DFT results

## gaseous SiHFBr, name: bromofluorosilyl radical
ωB97X-D3(BJ) results
Hirshfeld spin population ρ_spin(F): 0.06
Hirshfeld spin population ρ_spin(Br): 0.12

## gaseous BHFCl⁺, doublet, cation of: chlorofluoroborane
ωB97X-D3(BJ) results
Hirshfeld spin population ρ_spin(F): 0.05
Hirshfeld spin population ρ_spin(Cl): 0.56